Calculations on NiMgGe2O6 (C2/c) with r2SCAN+U yield a largest atomic magnetic moment of 1.71 Bohr magnetons, a volume magnetization μ_0M of 0.00 T and an energy of the lowest non-ferromagnetic order relative to the ferromagnetic state of -2 meV per magnetic atom.

With DFT (r2SCAN), we obtain for Ga2Ti6O (Fm-3m) a surface energy of the most stable facet and termination of 1.74 J m⁻² and a WF of the most easily formed facet in its most stable termination of 3.65 eV.

With hybrid DFT (HSE06), we obtain for Ag2SrGeSe4 (I-4) a computed direct gap E_g^dir of 1.69 eV and a computed band gap including spin-orbit coupling of 1.59 eV.

Calculations on Y2Te2Se (R-3m) with r2SCAN+rVV10 yield an enthalpy of formation of -1.75 eV atom⁻¹.

With r2SCAN+U, we obtain for VRb2O3 (Cmcm) a mass per unit volume of 4.39 g/cm^3 and an energy above the convex hull of competing phases of 20 meV atom⁻¹.

With DFT (r2SCAN), we obtain for Cu2Si (Fm-3m) (elements: metals) a minimum anti-site pair energy of 0.96 eV.

Calculations on a neutral vacant indium site in In4Se3S2 (C2/m) (In-rich conditions) with r2SCAN+rVV10 yield a formation energy E_f of 0.27 eV.

Calculations on TaHf4N4(310) surface (I4/m) with DFT (PBEsol) yield a specific surface energy of 1.92 J m⁻².

With r2SCAN+D4, we obtain for Bi3Te4 (R-3m) an enthalpy of formation of -0.19 eV atom⁻¹.

With DFT (r2SCAN), we obtain for Sc3AgS (Pnma) a magnetization M of 0.00 Bohr magnetons per atom.

With r2SCAN+D4, we obtain for TaXe15N16H16O48F32 (Cm) an average volume per atom of 14.8 Å³ per atom.

Calculations on Ta5ZrC5(010) surface (C2/m) with RPBE yield an E_ads of CO (RPBE) of -1.93 eV.

With DFT (r2SCAN), we obtain for Hf2NaN3 (P-3m1) a shear modulus of elasticity of 95 GPa and a modulus of elasticity of 234 GPa.

Calculations on RuIr2Si2 (P-6m2) with DFT (r2SCAN) yield a magnetization M of 0.00 Bohr magnetons per atom.

With hybrid DFT (HSE06), we obtain for pyrochlore calcium pyroantimonate (remark: or more) a min[E_CB2(k) − E_CB1(k)] for k near the CBM (HSE06) of 3 eV.

With DFT (r2SCAN), we obtain for CuPd3La4(001) surface (Pmm2) a specific surface energy of 0.71 J m⁻².

Calculations on CuEr3SiS7 (P6_3) with hybrid DFT (HSE06) (remark: 4f levels left out) yield a computed direct gap E_g^dir of 3.08 eV and a computed band gap including spin-orbit coupling of 2.79 eV.

Calculations on LiNiVO4 (P4322) with hybrid DFT (HSE06) (remark: the magnetic order is undecided) yield a magnetization M of 0.00 Bohr magnetons per atom.

With r2SCAN+rVV10, we obtain for calcium indium sulfide(101) surface (Pnma) (remark: perhaps lowered by a distortion) a specific surface energy of 0.81 J m⁻².

With G₀W₀@r2SCAN (with r2SCAN's spin-orbit coupling added), we obtain for ordered InTe0.5S2.5 (P1) a computed lowest direct energy gap at the G0W0 level including spin–orbit interaction of 2.95 eV and a lowest direct bandgap relative to the fundamental bandgap (one-shot GW with spin-orbit interaction) of 0.14 eV.

Calculations on PtCuLa4Ba2O10 (Cmmm) with r2SCAN+U yield a mass per unit volume of 7.42 g/cm^3 and an energy above the convex hull of competing phases of 0 meV atom⁻¹.

Calculations on TaCu3TeSe3(10-11) surface (R3m) with r2SCAN+rVV10 yield an E_vac − E_VBM (semilocal DFT) of 4.56 eV and an E_vac − E_CBM (semilocal DFT) of 3.05 eV.

In the lab, As2TeSe2 (amorphous) shows an optical gap of 1.0 eV (298 K, glass; edge at 15% transmission, 0.178 cm thick (absorption about 8 cm-1), optical transmission). With DFT (r2SCAN), we obtain for As2TeSe2 (C2/m) a computed bandgap of 0.83 eV.

With r2SCAN+rVV10, we obtain for RuV2 (I4/mmm) an elongation ratio of the Wulff shape of 1, a Wulff shape flatness of 1, a Wulff-averaged surface energy of 3.47 J m⁻², a 5 nm particle formation energy of -0.024 eV atom⁻¹ and an equilibrium morphology sphericity of 0.97.

Calculations on La3Zn4Ga4 (Immm) with DFT (r2SCAN) yield a mass per unit volume of 6.61 g/cm^3, an energy above the convex hull of competing phases of 18 meV atom⁻¹, an E_coh per atom of 3.24 eV atom⁻¹ and a density of states at the Fermi level of 0.52 per eV per atom.

Calculations on YLiGe (P-62m) with r2SCAN+rVV10 yield a shear modulus of elasticity of 52 GPa and a modulus of elasticity of 124 GPa.

Calculations on Pt3Te2(11-23) surface (R32) with DFT (r2SCAN) yield a specific surface energy of 0.71 J m⁻².

Calculations on Ir4Mg3U (P4/mmm) with DFT (r2SCAN) yield a computed bandgap of 0.00 eV.

With DFT (r2SCAN), we obtain for GaIr2CaGe (P4/nmm) a magnetization M of 0.00 Bohr magnetons per atom.

Calculations on AcRh2Ga2 (P4/nmm) with DFT (r2SCAN) yield a mass per unit volume of 9.68 g/cm^3, an energy above the convex hull of competing phases of 13 meV atom⁻¹, an E_coh per atom of 4.87 eV atom⁻¹ and a density of states at the Fermi level of 0.43 per eV per atom.

Calculations on α-anhydrous zinc sulfate with hybrid DFT (HSE06) yield a computed direct gap E_g^dir of 6.32 eV.

With hybrid DFT (HSE06), we obtain for HgSbP (P3m1) a computed bandgap of 0.39 eV.